Computed values

Q: What does ωB97M-V/C-PCM//B3LYP-D4 give for silicon–hydrogen bond scission in Si(OH)3-H on reaction with HF2⁻ under aqueous conditions (3 further explicit waters, etchant at 1 mol/L, associative path) (remark: this method missed its lab check)?
A: The activation free energy at 25 °C (largest rise from the reactants or any earlier minimum) is 57.6 kJ mol⁻¹ and the decadic logarithm of the Eyring–Polanyi rate per bond in s⁻¹ at 25 °C with etchant at 1 mol dm⁻³ is 2.7.

Task: estimate the ωB97M-V/SMD//B3LYP-D4 result for the aqueous cleavage of the Si-O bond of SiH3-OSiH3 (a cluster model of hydrogen silsesquioxane) by water (3 further explicit waters, in pure water, associative path) (remark: this method missed its lab check).
Answer: activation free energy at 25 °C (largest rise from the reactants or any earlier minimum) 88.2 kJ mol⁻¹ and log10(k_Eyring/s⁻¹) per bond at 25 °C in pure water -2.7

Task: estimate the ωB97M-V/C-PCM//B3LYP-D4 result for the aqueous cleavage of the Ga-O bond of [Ga(OH)3-OSi(OH)3]⁻ (a cluster model of a silicate of Ga) by acid hydrolysis with H3O⁺ (3 further explicit waters, etchant at 1 mol/L, hydrolysis) (remark: this method missed its lab check; the metal has fewer neighbors than in many solids, so may react far more easily than its film; the metal may hold too few waters; ωB97M-V's barriers on metals are below measured ones; forms with a further bridge, which can be much lower, were left out).
Answer: activation free energy at 25 °C (largest rise from the reactants or any earlier minimum) 30.4 kJ mol⁻¹ and decadic logarithm of the Eyring–Polanyi rate per bond in s⁻¹ at 25 °C with etchant at 1 mol dm⁻³ 7.5

Q: What does PBE0-D3(BJ)/SMD//B3LYP-D4 give for the aqueous cleavage of the Ti-N bond of Ti(OOH)(OH)2-NHTi(OH)3 (a cluster model of titanium nitride in peroxide) by HF (3 further explicit waters, etchant at 1 mol/L, a path on which the metal first binds the new group) (remark: this method missed its lab check; the metal has fewer neighbors than in many solids, so may react far more easily than its film; the metal may hold too few waters; ωB97M-V's barriers on metals are below measured ones; forms with a further bridge, which can be much lower, were left out)?
A: The activation free energy at 25 °C (largest rise from the reactants or any earlier minimum) is 33.2 kJ mol⁻¹ and the decadic logarithm of the Eyring–Polanyi rate per bond in s⁻¹ at 25 °C with etchant at 1 mol dm⁻³ is 7.0.

Task: estimate the ωB97M-V/SMD//B3LYP-D4 result for the aqueous reaction of HF with Hf(OH)3-NHHf(OH)3 (a model cluster for the oxidised surface of hafnium nitride) that breaks the Hf–N bond (3 further explicit waters, etchant at 1 mol/L, a path on which the metal first binds the new group) (remark: this method missed its lab check; rough, as its top isn't a saddle; the metal has fewer neighbors than in many solids, so may react far more easily than its film; the metal may hold too few waters; ωB97M-V's barriers on metals are below measured ones; forms with a further bridge, which can be much lower, were left out).
Answer: activation free energy at 25 °C (largest rise from the reactants or any earlier minimum) 46.8 kJ mol⁻¹ and decadic logarithm of the Eyring–Polanyi rate per bond in s⁻¹ at 25 °C with etchant at 1 mol dm⁻³ 4.6

Task: estimate the LC-ωPBE-D3(BJ)/SMD//B3LYP-D4 result for Si–O bond cleavage in the silicon oxynitride cluster model Si(NH2)(OH)2-OSiH3 by HF in aqueous solution (3 further explicit waters, etchant at 1 mol/L, associative path) (remark: this method missed its lab check; probably overstates the barrier, as another protonated group would leave first).
Answer: activation free energy at 25 °C (largest rise from the reactants or any earlier minimum) 72.1 kJ mol⁻¹ and decadic logarithm of the Eyring–Polanyi rate per bond in s⁻¹ at 25 °C with etchant at 1 mol dm⁻³ 0.2

Q: What does ωB97M-V/SMD//B3LYP-D4 give for the aqueous cleavage of the Si-Si bond of SiF3-Si(SiH3)3 (a cluster model of silicon) by OH⁻ (3 further explicit waters, etchant at 1 mol/L, associative path) (remark: this method missed its lab check)?
A: The activation free energy at 25 °C (largest rise from the reactants or any earlier minimum) is 45.8 kJ mol⁻¹ and the decadic logarithm of the Eyring–Polanyi rate per bond in s⁻¹ at 25 °C with etchant at 1 mol dm⁻³ is 4.8.

Task: estimate the r2SCAN-D4/SMD//B3LYP-D4 result for Si–N bond cleavage in the silicon nitride cluster model Si(NH2)3-NH2 by HF with acetic acid in aqueous solution (3 further explicit waters, etchant at 1 mol/L, its parts already together, associative path) (remark: this method missed its lab check; ωB97M-V's Si-N barriers are far below those from measured etch rates).
Answer: Δ‡G at 25 °C (greatest increase from the reactants or any preceding local minimum, counting those off the path) 38.9 kJ mol⁻¹ and log10 of the Eyring rate constant per bond (s⁻¹) at 25 °C and 1 M preassociated etchant 6.0

Task: estimate the ωB97M-V/SMD//B3LYP-D4 result for H3O⁺-assisted Si–O bond scission of Si(OH)2F-OH by aqueous HF (3 further explicit waters, etchant at 1 mol/L, its parts already together, associative path) (remark: this method missed its lab check).
Answer: activation free energy at 25 °C (largest rise from the reactants or any earlier minimum) 46.1 kJ mol⁻¹ and log10 of the Eyring rate constant per bond (s⁻¹) at 25 °C and 1 M preassociated etchant 4.7

Q: What does r2SCAN-D4/SMD//B3LYP-D4 give for the aqueous cleavage of the Y-O bond of YF2(H2O)-OY(OH)2(H2O) (a cluster model of Y2O3) by HF (3 further explicit waters, etchant at 1 mol/L, an alternative to the lowest path found, a path on which the metal first binds the new group) (remark: this method missed its lab check; the metal has fewer neighbors than in many solids, so may react far more easily than its film; the metal may hold too few waters; ωB97M-V's barriers on metals are below measured ones; forms with a further bridge, which can be much lower, were left out)?
A: The activation free energy at 25 °C (largest rise from the reactants or any earlier minimum) is 44.0 kJ mol⁻¹.

Task: estimate the PBE0-D3(BJ)/SMD//B3LYP-D4 result for the aqueous cleavage of the Si-O bond of SiF2-O in the ring SiF2O(SiH2O)2 (a cluster model of strained SiO2) by water (helped by H3PO4) (3 further explicit waters, etchant at 1 mol/L, associative path) (remark: this method missed its lab check).
Answer: activation free energy at 25 °C (largest rise from the reactants or any earlier minimum) 52.9 kJ mol⁻¹ and decadic logarithm of the Eyring–Polanyi rate per bond in s⁻¹ at 25 °C with etchant at 1 mol dm⁻³ 3.5

Q: What does r2SCAN-D4/SMD//B3LYP-D4 give for the aqueous reaction between the F⁻ anion and SiF3-CH2SiH3 (a cluster analogue of SiC or SiCO) that breaks the Si–C linkage (3 further explicit waters, etchant at 1 mol/L, an alternative to the lowest path found, associative path) (remark: this method missed its lab check; rough, as a constrained structure stands in for a saddle)?
A: The activation free energy at 25 °C (largest rise from the reactants or any earlier minimum) is 113.2 kJ mol⁻¹.

Q: What does r2SCAN-D4/SMD//B3LYP-D4 give for the aqueous oxidation of the Si-H bond of Si(SiH3)(CH3)(OH)-H (a cluster model of silicon with carbon) by HO2⁻ (3 further explicit waters, etchant at 1 mol/L, multistep oxidation) (remark: this method missed its lab check)?
A: The activation free energy at 25 °C (largest rise from the reactants or any earlier minimum) is 37.8 kJ mol⁻¹ and the decadic logarithm of the Eyring–Polanyi rate per bond in s⁻¹ at 25 °C with etchant at 1 mol dm⁻³ is 6.2.

Task: estimate the r2SCAN-D4/SMD//B3LYP-D4 result for the aqueous cleavage of the Si-N bond of Si(NH2)3-NH2 (a cluster model of silicon nitride) by HF with HCl (3 further explicit waters, etchant at 1 mol/L, its parts already together, associative path) (remark: this method missed its lab check; ωB97M-V's Si-N barriers are far below those from measured etch rates).
Answer: activation free energy at 25 °C (largest rise from the reactants or any earlier minimum) 43.9 kJ mol⁻¹ and log10 of the Eyring rate constant per bond (s⁻¹) at 25 °C and 1 M preassociated etchant 5.1

Task: estimate the ωB97M-V/SMD//B3LYP-D4 result for the SiH2(SiH3)-SiH3 + HO2⁻ reaction in water (Si–Si bond oxidation, silicon cluster model) (3 further explicit waters, etchant at 1 mol/L, multistep oxidation) (remark: this method missed its lab check).
Answer: activation free energy at 25 °C (largest rise from the reactants or any earlier minimum) 48.7 kJ mol⁻¹, decadic logarithm of the Eyring–Polanyi rate per bond in s⁻¹ at 25 °C with etchant at 1 mol dm⁻³ 4.3 and log_10 of the second-order transition-state theory rate constant per bond in M⁻¹ s⁻¹ (25 °C, dilute limit) 4.3

Task: estimate the DLPNO-CCSD(T)/CBS//B3LYP-D4 plus ωB97M-V/SMD solvation result for aqueous-phase acidic Si–F hydrolysis with H3O⁺ in a SiH(SiH3)2–F cluster representing silicon after halogen etching (3 further explicit waters, etchant at 1 mol/L, an alternative to the lowest path found, direct path with no adduct) (remark: this method missed its lab check; rough, as a constrained structure stands in for a saddle; probably too high, as the hydronium must stay beside the bond).
Answer: activation free energy at 25 °C (largest rise from the reactants or any earlier minimum) 102.3 kJ mol⁻¹

Q: What does r2SCAN-D4/SMD//B3LYP-D4 give for the aqueous cleavage of the Si-O bond of Si(OH)3-OAs(OH)2 (a cluster model of arsenic-doped oxide) by H3PO4 (3 further explicit waters, etchant at 1 mol/L, an alternative to the lowest path found, associative path) (remark: this method missed its lab check)?
A: The activation free energy at 25 °C (largest rise from the reactants or any earlier minimum) is 59.6 kJ mol⁻¹.

Q: What does r2SCAN-D4/SMD//B3LYP-D4 give for HBr-mediated Ti–O bond scission in the TiO2 model cluster Ti(OH)3-OTi(OH)3 in water (3 further explicit waters, etchant at 1 mol/L, its parts already together, a path on which the metal first binds the new group) (remark: this method missed its lab check; the metal has fewer neighbors than in many solids, so may react far more easily than its film; the metal may hold too few waters; ωB97M-V's barriers on metals are below measured ones; forms with a further bridge, which can be much lower, were left out)?
A: The activation free energy at 25 °C (largest rise from the reactants or any earlier minimum) is 57.9 kJ mol⁻¹ and the log10 of the Eyring rate constant per bond (s⁻¹) at 25 °C and 1 M preassociated etchant is 2.6.

Task: estimate the ωB97M-V/SMD//B3LYP-D4 result for the aqueous cleavage of the Si-N bond of Si(NH2)3-NHSiH3 (a cluster model of silicon nitride) by H2F3⁻ (3 further explicit waters, etchant at 1 mol/L, an alternative to the lowest path found, associative path) (remark: this method missed its lab check; ωB97M-V's Si-N barriers are far below those from measured etch rates).
Answer: activation free energy at 25 °C (largest rise from the reactants or any earlier minimum) 45.8 kJ mol⁻¹

Task: estimate the r2SCAN-D4/SMD//B3LYP-D4 result for the aqueous cleavage of the Si-Si bond of SiH(OSiH3)(SiH3)-SiH3 (a cluster model of silicon's native oxide) by F⁻ (3 further explicit waters, etchant at 1 mol/L, an alternative to the lowest path found, associative path) (remark: this method missed its lab check; rough, as a constrained structure stands in for a saddle).
Answer: activation free energy at 25 °C (largest rise from the reactants or any earlier minimum) 67.3 kJ mol⁻¹

Task: estimate the ωB97M-V/C-PCM//B3LYP-D4 result for the silicon nitride wet-etch step in which H2O cleaves the Si-N bond of the model cluster Si(NH2)3-N(SiH3)2 in aqueous solution (3 further explicit waters, in pure water, associative path) (remark: this method missed its lab check; probably overstates the barrier, as another protonated group would leave first; ωB97M-V's Si-N barriers are far below those from measured etch rates).
Answer: Δ‡G at 25 °C (greatest increase from the reactants or any preceding local minimum, counting those off the path) 88.6 kJ mol⁻¹ and log10(k_Eyring/s⁻¹) per bond at 25 °C in pure water -2.7

Task: estimate the PBE0-D3(BJ)/SMD//B3LYP-D4 result for H2O2-mediated Y–O bond scission in the Y2O3 model cluster Y(OH)2(H2O)-OY(OH)2(H2O) in water without cleavage of the etchant's O–O bond (3 further explicit waters, etchant at 1 mol/L, an alternative to the lowest path found, a path on which the metal first binds the new group) (remark: this method missed its lab check; the metal has fewer neighbors than in many solids, so may react far more easily than its film; the metal may hold too few waters; ωB97M-V's barriers on metals are below measured ones; forms with a further bridge, which can be much lower, were left out).
Answer: activation free energy at 25 °C (largest rise from the reactants or any earlier minimum) 47.2 kJ mol⁻¹

Task: estimate the ωB97M-V/C-PCM//B3LYP-D4 result for aqueous-phase Si–C scission by HF in the Si(OH)3-CH2SiH3 cluster model of SiC or SiCO (1 further explicit water, etchant at 1 mol/L, an alternative to the lowest path found, direct path with no adduct) (remark: this method missed its lab check).
Answer: activation free energy at 25 °C (largest rise from the reactants or any earlier minimum) 180.9 kJ mol⁻¹

Task: estimate the DLPNO-CCSD(T)/CBS//B3LYP-D4 plus ωB97M-V/SMD solvation result for the aqueous cleavage of the Si-C bond of Si(OH)3-CH2NH2 (a cluster model of a low-k film, as made or after a plasma) by acid hydrolysis with H3O⁺ (3 further explicit waters, etchant at 1 mol/L, an alternative to the lowest path found, associative path) (remark: this method missed its lab check).
Answer: activation free energy at 25 °C (largest rise from the reactants or any earlier minimum) 169.2 kJ mol⁻¹

Task: estimate the ωB97M-V/C-PCM//B3LYP-D4 result for the aqueous cleavage of the Y-O bond of YF2(H2O)-OY(OH)2(H2O) (a cluster model of Y2O3) by HF2⁻ (3 further explicit waters, etchant at 1 mol/L, an alternative to the lowest path found, a path on which the metal first binds the new group) (remark: this method missed its lab check; the metal has fewer neighbors than in many solids, so may react far more easily than its film; the metal may hold too few waters; ωB97M-V's barriers on metals are below measured ones; forms with a further bridge, which can be much lower, were left out).
Answer: activation free energy at 25 °C (largest rise from the reactants or any earlier minimum) 66.6 kJ mol⁻¹

Task: estimate the r2SCAN-D4/SMD//B3LYP-D4 result for HF2⁻-mediated Si–N bond breaking in the Si(OH)3-NHSiH3 cluster model of silicon nitride in water (3 further explicit waters, etchant at 1 mol/L, an alternative to the lowest path found, associative path) (remark: this method missed its lab check; ωB97M-V's Si-N barriers are far below those from measured etch rates).
Answer: activation free energy at 25 °C (largest rise from the reactants or any earlier minimum) 55.1 kJ mol⁻¹

Task: estimate the LC-ωPBE-D3(BJ)/SMD//B3LYP-D4 result for the breaking of the Si-N bond in a cluster model of SiCN, Si(NH2)3-NHCH3, by HF with H3O⁺ participation in the aqueous phase (3 further explicit waters, etchant at 1 mol/L, its parts already together, associative path) (remark: this method missed its lab check; probably overstates the barrier, as another protonated group would leave first; ωB97M-V's Si-N barriers are far below those from measured etch rates).
Answer: activation free energy at 25 °C (largest rise from the reactants or any earlier minimum) 44.1 kJ mol⁻¹ and log10 of the Eyring rate constant per bond (s⁻¹) at 25 °C and 1 M preassociated etchant 5.1

Q: What does r2SCAN-D4/SMD//B3LYP-D4 give for the aqueous cleavage of the Si-N bond of Si(NH2)-NH at a corner of the cage Si4(NH)6, whose other corners bear H (a cluster model of silicon nitride) by acid hydrolysis with H3O⁺ (3 further explicit waters, etchant at 1 mol/L, associative path) (remark: this method missed its lab check; ωB97M-V's Si-N barriers are far below those from measured etch rates)?
A: The activation free energy at 25 °C (largest rise from the reactants or any earlier minimum) is 16.6 kJ mol⁻¹ and the decadic logarithm of the Eyring–Polanyi rate per bond in s⁻¹ at 25 °C with etchant at 1 mol dm⁻³ is 9.9.

Task: estimate the ωB97M-V/SMD//B3LYP-D4 result for the oxidation of the Ge–H bond in the germanium cluster model GeH(GeH3)2-H by ClO⁻ in water (3 further explicit waters, etchant at 1 mol/L, one-step oxidation) (remark: this method missed its lab check; B3LYP-D4 and ωB97M-V disagree, so the saddle may be misplaced; ωB97M-V's barriers for Ge and SiGe are far above those from measured etch rates).
Answer: activation free energy at 25 °C (largest rise from the reactants or any earlier minimum) 128.7 kJ mol⁻¹, decadic logarithm of the Eyring–Polanyi rate per bond in s⁻¹ at 25 °C with etchant at 1 mol dm⁻³ -9.8 and log_10 of the second-order transition-state theory rate constant per bond in M⁻¹ s⁻¹ (25 °C, dilute limit) -9.8

Task: estimate the DLPNO-CCSD(T)/CBS//B3LYP-D4 plus ωB97M-V/SMD solvation result for Si-O hydrolysis by H2O (aqueous, HSQ cluster model SiH2(OH)-OSiH3) (3 further explicit waters, in pure water, an alternative to the lowest path found, associative path) (remark: this method missed its lab check; the vibrations don't confirm a saddle).
Answer: activation free energy at 25 °C (largest rise from the reactants or any earlier minimum) 94.2 kJ mol⁻¹

Q: What does PBE0-D3(BJ)/SMD//B3LYP-D4 give for the aqueous cleavage of the Si-N bond of Si(OH)2-NH in the ring Si(OH)2NH(SiH2NH)3 (a cluster model of silicon nitride) by acid hydrolysis with H3O⁺ (3 further explicit waters, etchant at 1 mol/L, associative path) (remark: this method missed its lab check; ωB97M-V's Si-N barriers are far below those from measured etch rates)?
A: The activation free energy at 25 °C (largest rise from the reactants or any earlier minimum) is 43.0 kJ mol⁻¹ and the decadic logarithm of the Eyring–Polanyi rate per bond in s⁻¹ at 25 °C with etchant at 1 mol dm⁻³ is 5.3.

Q: What does PBE0-D3(BJ)/SMD//B3LYP-D4 give for the wet-etch reaction in which aqueous H2F3⁻ breaks the Si-Si bond of silicon modeled as a Si(OH)3-SiH3 cluster (3 further explicit waters, etchant at 1 mol/L, associative path) (remark: this method missed its lab check)?
A: The activation free energy at 25 °C (largest rise from the reactants or any earlier minimum) is 54.8 kJ mol⁻¹ and the decadic logarithm of the Eyring–Polanyi rate per bond in s⁻¹ at 25 °C with etchant at 1 mol dm⁻³ is 3.2.